Formula & Symmetry & Method & Result \\
\hline
BaMnAgAs$_{2}$ & No. 119 & r2SCAN meta-GGA & barium 5p occupation number per atom 6.0; band center ε_5p − E$_{F}$ of occupied Ba states -13.79 eV; manganese 3d occupation number per atom 5.5; band center ε_3d − E$_{F}$ of occupied Mn states -3.27 eV; silver 4d occupation number per atom 9.8; band center ε_4d − E$_{F}$ of occupied Ag states -4.97 eV \\
VCoRuIr & No. 47 & r2SCAN meta-GGA & product of resistivity and electron mean free path along the least favourable axis 10.1 ×10⁻¹⁶ Ω m² \\